Computed values

Formula, Symmetry, Case, Functional, Remark, ¹⁷O A_iso [MHz], A_dip(¹⁷O) (A∥ = A_iso + 2A_dip) [MHz], ¹⁷O NQCC [MHz], Voronoi atomic spin population ρ [electrons]
monoclinic hafnium oxide, P2₁/c, "calcium dopant on a hafnium site, charge -1, spin 1/2, about C1 symmetry, nucleus: O with 2 Hf at 1.96 to 2.04 Å and 1 Ca at 2.20 Å, 2.93 Å from the atom with the most spin", PBEsol on HSE06 geometries, this charge is never the stable one, -4.03, -6.46, 1.68, 0.041
corundum (alumina), -, "zinc dopant on an aluminum site complexed with a carbon dopant on an oxygen site, charge -1, spin 1, about C1 symmetry, nucleus: O with 3 Al at 1.81 to 1.97 Å and 1 Zn at 2.16 Å, 2.64 Å from the atom with the most spin", PBEsol on HSE06 geometries, -, -19.0, -6.54, 1.95, 0.086